First-principles data

monoclinic Hf3BTe3 (P21/m, #11), (001) surface plane by DFT-r2SCAN -> γ_surf 0.14 J/m²
cubic ordered Mg0.75Cd0.25Se (P-43m, #215), (310) surface plane by r2SCAN+rVV10 (remark: perhaps lowered by a distortion) -> γ_surf 0.77 J/m²
HfZr4O (C2/c), (40-1) surface by r2SCAN+rVV10 -> γ_surf 2.24 J/m²
monoclinic Na3GeTe3 (P21/c, #14), (011) surface plane by r2SCAN+rVV10 -> γ_surf 0.30 J/m²
orthorhombic NiRhGe2 (Pmc21, #26), (010) surface plane, ISPIN = 1 by DFT-r2SCAN -> γ_surf 1.64 J/m²
orthorhombic Y2Ge5 (Pmmn, #59), (110) surface plane by DFT-r2SCAN -> γ_surf 0.88 J/m²
hexagonal Zr2V3Ni (P63/mmc, #194), (10-11) surface plane by DFT-r2SCAN -> γ_surf 2.30 J/m²
alpha-BaZn2As2, (010) surface plane by r2SCAN+rVV10 -> γ_surf 0.82 J/m²
NiNb2O6 (P42/mnm), (100) surface by r2SCAN+U+rVV10 -> γ_surf 1.34 J/m²
ZrNb2N (P4/nmm), (001) surface by DFT-r2SCAN -> γ_surf 1.82 J/m²
hexagonal MgAu2Ga (P63/mmc, #194), (10-12) surface plane by DFT-r2SCAN -> γ_surf 0.97 J/m²
orthorhombic YNi2Ga (Pnma, #62), (110) surface plane, ISPIN = 1 by r2SCAN+rVV10 -> γ_surf 1.77 J/m²
triclinic La7LuAg8O16 (P-1, #2), (1-12) surface plane by DFT-r2SCAN -> γ_surf 0.58 J/m²
rhombohedral Ba2SrTeO6 (R-3, #148), (11-20) surface plane by DFT-r2SCAN -> γ_surf 1.13 J/m²
hexagonal PdTl (P63/mmc, #194), (10-10) surface plane by DFT-r2SCAN -> γ_surf 0.69 J/m²
trigonal InGe2SbTe5 (P3m1, #156), (0001) surface plane by r2SCAN+rVV10 -> γ_surf 0.18 J/m²
TlSnTe2 (P-3m1), (01-12) surface by r2SCAN+rVV10 -> γ_surf 0.41 J/m²
tetragonal Ag3SnTe4 (I-42m, #121), (001) surface plane by r2SCAN+rVV10 -> γ_surf 0.39 J/m²
SrCoRuO5 (C2/c), (13-4) surface by DFT-r2SCAN (remark: perhaps lowered by a distortion) -> γ_surf 1.06 J/m²
Fe5Pd7 (C2/m), (001) surface by DFT-r2SCAN -> γ_surf 1.53 J/m²
α-manganese molybdate, (110) surface plane by r2SCAN+U+rVV10 -> γ_surf 0.39 J/m²
D022 TaNi3, (111) surface plane, ISPIN = 1 by DFT-r2SCAN -> γ_surf 2.84 J/m²
orthorhombic CaPd5P2 (Immm, #71), (103) surface plane by DFT-r2SCAN -> γ_surf 1.06 J/m²
triclinic SrBiVO5 (P-1, #2), (010) surface plane by DFT-PBEsol -> γ_surf 0.55 J/m²
tetragonal Nb4GaB (P4/mcc, #124), (111) surface plane by DFT-r2SCAN -> γ_surf 2.71 J/m²
tetragonal Pd8Si (I4/mmm, #139), (301) surface plane by DFT-r2SCAN -> γ_surf 1.39 J/m²
Pt2SeS (P-4m2), (110) surface by r2SCAN+rVV10 -> γ_surf 1.18 J/m²
cubic PdAu7 (Fm-3m, #225), (110) surface plane by r2SCAN+rVV10 -> γ_surf 1.51 J/m²
tetragonal ordered Hg0.5Cd0.5Te (P-4m2, #115), (001) surface plane by DFT-r2SCAN -> γ_surf 0.13 J/m²
orthorhombic ZnBeO2 (Pna21, #33), (210) surface plane by DFT-r2SCAN -> γ_surf 1.28 J/m²
SrPt5Si2 (Immm), (103) surface by DFT-r2SCAN -> γ_surf 1.17 J/m²
Hf15RuO32 (P1), (2-10) surface by DFT-r2SCAN (remark: may be polar) -> γ_surf 1.52 J/m²